The reaction O(surface) + 2 HF(g) → 2 F(surface) + H2O(g) on rearranged, initially bare monoclinic ZrO2(001) surface in which 5.6 O atoms per nm² have each been replaced by 2 F (lateral cell area of 1.07 nm²) was studied in rev-vdW-DF2//r²SCAN+rVV10 (remark: not checked against measurements), where its integral reaction energy at this coverage, averaged from zero coverage equals -2.15 eV and its average reaction energy from 2.8 per nm² to this coverage equals -1.77 eV.
The reaction H2O(g) → O(surface) + H2(g) on ZrN(100) slab, initially bare, with O surface coverage of 2.4 atoms per square nanometre (lateral cell area of 0.84 nm²) was studied in RPBE//r²SCAN+rVV10 (remark: not checked against measurements; a rebuilt layer, which a real surface needn't reach), where its integral reaction energy at this coverage, averaged from zero coverage equals -0.72 eV.
The reaction H(surface) + 1/2 F2(g) → F(surface) + 1/2 H2(g) on diamond(111), with one H on each top C atom, after replacing 18.3 H per nm² by F (lateral cell area of 0.88 nm²) was studied in r²SCAN+rVV10 (remark: this method missed its lab check on metals), where its integral reaction energy at this coverage, averaged from zero coverage equals -1.71 eV.
The reaction HI(g) → I(surface) + 1/2 H2(g) on I adsorbed on clean Ru(10-10), coverage 2.2 nm⁻² (lateral cell area of 0.92 nm²) was studied in r²SCAN+rVV10 (remark: this method missed its lab check; r2SCAN+rVV10's magnetism here may be an artefact), where its integral reaction energy at this coverage, averaged from zero coverage equals -2.59 eV.
Within r²SCAN+rVV10, the reaction Cl(g) → Cl(surface) on Cl-covered Ge(100) at 7.8 Cl atoms/nm², starting from the clean p(2×2) buckled-dimer surface (lateral cell area of 1.28 nm²) (remark: this method missed its lab check on metals; a rebuilt layer, which a real surface needn't reach) is found to have an integral reaction energy at this coverage, averaged from zero coverage of -3.29 eV.
Within RPBE//r²SCAN+rVV10, the reaction 1/2 O2(g) → O(surface) on 4H-SiC(000-1) surface with every top C atom bearing one H, once 12.2 O/nm² have been adsorbed (lateral cell area of 0.98 nm²) (remark: r2SCAN+rVV10 missed its lab check on metals; a rebuilt layer, which a real surface needn't reach; on the hexagonally stacked one of this polytype's two terraces) is found to have an integral reaction energy at this coverage, averaged from zero coverage of -2.62 eV and an average reaction energy from 6.1 per nm² to this coverage of -3.23 eV.